amorphous Al73La27 oxynitride with 47% N by r²SCAN (remark: a learned potential made the glass) → εs 14.9
amorphous (Ta2O5)0.279(Ga2O3)0.191(TiO2)0.324(SiO2)0.206 by r²SCAN (remark: a learned potential made the glass) → εs 14.9